Computed values

* Ir2Pt (I4/mmm), (100) surface, 5.5 Å film: optB88-vdW work function 5.50 eV
* (100) intermetallic CoAu2Zn5 surface (I4/mmm, No. 139), 5.9 Å thick: LDA work function 4.57 eV
* hafnium indium nitride Hf2InN (R3m, No. 160), (11-20) face, 4.8 Å thick: HSE06 work function 3.65 eV
* V2MoMn (Fm-3m), (110) surface, 8.3 Å film: HSE06 work function 4.72 eV
* (100) intermetallic Ag2In2Sn surface (P4/mbm, No. 127), 16.4 Å thick: HSE06 work function 4.09 eV
* (001) intermetallic Ti3Rh surface (Cmcm, No. 63), 8.8 Å thick: vdW-DF3-opt1 work function 4.38 eV
* (110) intermetallic Sc4RhGa3 surface (P4/mmm, No. 123), 11.6 Å thick: HSE06 work function 4.01 eV
* PdAuAl4, (101) film, about 14 Å thick ({111} on the underlying cubic axes), with Sn for the outermost Al: PBEsol work function 4.26 eV